DFT results

Crystal; Symmetry; Theory; Density [g/cm³]; measured
FeZn4Se5; #8; r²SCAN; 5.19; -
iron diantimonide; #58; r²SCAN; 7.84; density = 8.27 g/cm³ (marcasite, from X-ray cell)